First-principles data

Au7Cu2 in P-62m, (10-10) surface, 13.3 Å film by vdW-DF-cx → theoretical band gap 0.00 eV
SrCaMgP$_{2}$ in Cmc2$_{1}$ by r2SCAN+D3(BJ) → hole mass (harmonic mean over directions) 0.475 m_e
Au2C3Se3 in P-1 by PET-OMAD-S (machine-learned potential) → elastic Debye temperature 156.5 K
Ti$_{3}$AsSe$_{3}$(10$\bar{1}$0) surface in P6$_{3}$/m, 8.5 Å film by HSEsol → density of states within about 0.2 eV of the Fermi level 0.208 states/eV per atom